Computed values

| Formula | Space group | Method | Formation energy per atom [eV atom⁻¹] | experiment |
|---|---|---|---|---|
| InSbSe$_2$ | C2/m | DFT (PBEsol) | -0.31 | - |
| cubic SrTiO3 | Pm-3m | DFT (LDA) | -3.68 | formation enthalpy -1684 kJ/mol (cubic) |
| La$_3$Cu$_7$Pd$_2$ | R$\bar{3}$m | hybrid DFT (HSE06) | -0.30 | - |
| Pt$_3$Te$_2$ | Cmcm | DFT (r2SCAN) | -0.08 | - |